Simulation summary

compound  symmetry  case  theory  result
TiFe  Pm-3m  -  DFT-PBEsol  average DOS within approximately ±0.4 eV of the Fermi level 0.405 states/eV per atom
SnSi₄C₃Ge₂  Cm  substitutional Al on the Si site (site 4 of 4), substituted fraction x = 1/12  PBE+D3(BJ)  average DOS within approximately ±0.4 eV of the Fermi level 0.174 states/eV per atom
SnSi₂Ge₃  P3m1  substitutional Bi on the Sn site, substituted fraction x = 1/4  DFT (r2SCAN)  average DOS within approximately ±0.4 eV of the Fermi level 0.153 states/eV per atom
ThPt₂Si₂  Immm  biaxially strained by -1.2% in the (100) plane  DFT-PBEsol  average DOS within approximately ±0.4 eV of the Fermi level 0.517 states/eV per atom
InSb3Te6  R3m  -  PBE+D3(BJ)  average DOS within approximately ±0.4 eV of the Fermi level 0.206 states/eV per atom
BaHfZn2  P4/mmm  -  DFT-PBEsol  average DOS within approximately ±0.4 eV of the Fermi level 0.632 states/eV per atom
SnPbGe2Si2  Cm  -  DFT (LDA)  average DOS within approximately ±0.4 eV of the Fermi level 0.093 states/eV per atom; excess enthalpy over a mechanical mixture of Cm SnGeSi and Cm PbGeSi 7.574 meV per atom
Hf₃TaSi₈  C222  neutral Hf monovacancy (next to 2 Hf, 10 Si and 2 Ta), cell size N_atoms = 24  LAK  average DOS within approximately ±0.4 eV of the Fermi level 0.306 states/eV per atom